Compound, Symmetry, Case, Method, Remark, Result
rhombohedral InGa2AlO6, "R3, rhombohedral", -, PBEsol+D3(BJ), doubtful: it includes the strain energy of another functional's geometry, formation energy per atom -2.18 eV per atom
trigonal PbGe, "P3m1, trigonal", "Bi substituting for Pb (BiPb) (site 1 of 3), site fraction 1/12", PET-OMat-S (machine-learned potential), -, ΔE_sub 0.29 eV
tetragonal RuCuAl4, "I422, tetragonal", -, PET-OMat-S (machine-learned potential), -, lowest ω_opt(Γ) (< 0 if imaginary) 101.5 cm⁻¹
MgZnO2, P3m1, "neutral Mg interstitial, under +2% of biaxial strain in the (0001) plane, 36-atom cell, from the pure elements", DFT (PBE), doubtful: it includes the strain energy of another functional's geometry, E_f 3.18 eV